formula & case & functional & remark & 0 K bond dissociation energy [eV] \\
\hline
gas-phase dissociation Te(NH2)(OtBu) → Te(NH2) + OtBu & - & CCSD(T)//ωB97X-D3(BJ) & not checked against measurements & 2.50 \\
gas-phase dissociation AlCl2(hmds) → AlCl(hmds) + Cl & hmds: bis(trimethylsilyl)amido & B2GP-PLYP-D3(BJ)//ωB97X-D3(BJ) & not checked against measurements & 5.11 \\
gas-phase dissociation Si(OMe)3(acac) → Si(OMe)2(acac) + OCH3 & acac: acetylacetonato & PBE0-D3(BJ)//ωB97X-D3(BJ) & not checked against measurements & 2.75 \\
gas-phase dissociation Ge(hmds)(OH) → Ge(OH) + hmds & hmds: bis(trimethylsilyl)amido & ωB97M-V//ωB97X-D3(BJ) & not checked against measurements & 3.91 \\
gas-phase dissociation ScCl2(OtBu) → ScCl(OtBu) + Cl & - & ωB97M-V//ωB97X-D3(BJ) & not checked against measurements & 5.25 \\
gas-phase dissociation HfCl4(NCMe) → HfCl3(NCMe) + Cl & NCMe: acetonitrile & CCSD(T)//ωB97X-D3(BJ) & not checked against measurements & 4.65 \\
gas-phase dissociation LaCp2(SH) → LaCp(SH) + Cp & - & r²SCAN-D4//ωB97X-D3(BJ) & not checked against measurements & 4.19 \\
gas-phase dissociation TeMe(NHtBu) → Te(NHtBu) + CH3 & - & r²SCAN-D4//ωB97X-D3(BJ) & not checked against measurements & 1.92 \\
gas-phase dissociation Ga(MeCp)Me → GaMe + MeCp & - & CCSD(T)//ωB97X-D3(BJ) & not checked against measurements & 1.20 \\
gas-phase dissociation Hf(OMe)4(thf) → Hf(OMe)3(thf) + OCH3 & thf: tetrahydrofuran & ωB97M-V//ωB97X-D3(BJ) & not checked against measurements & 5.11 \\
the gas-phase dissociation YCl2(OSiMe3) → YCl2 + OSiMe3 & - & B2GP-PLYP-D3(BJ)//ωB97X-D3(BJ) & not checked against measurements & 5.87 \\
gas-phase dissociation Cu(acac)(PMe3) → Cu(acac) + PMe3 & acac: acetylacetonato & B2GP-PLYP-D3(BJ)//ωB97X-D3(BJ) & not checked against measurements & 1.95 \\
gas-phase dissociation MnCp(CO)2(N2) → MnCp(CO)2 + N2 & - & PBE0-D3(BJ)//ωB97X-D3(BJ) & not checked against measurements; the double hybrid and the other functionals disagree; a ground state's spin is unsure & 0.89 \\
gas-phase dissociation LaEt3 → LaEt2 + C2H5 & - & CCSD(T)//ωB97X-D3(BJ) & not checked against measurements & 2.69 \\
gas-phase dissociation TePh2 → TePh + Ph & - & B2GP-PLYP-D3(BJ)//ωB97X-D3(BJ) & not checked against measurements & 2.78 \\
the gas-phase dissociation BMe2(SiMe3) → BMe2 + SiMe3 & - & CCSD(T)//ωB97X-D3(BJ) & not checked against measurements & 3.66 \\